{"compound": "Zr₅Pt₃Be", "space_group": "P6₃/mcm", "method": "DFT (r2SCAN)", "mean atomic volume [A^3/atom]": 18.5}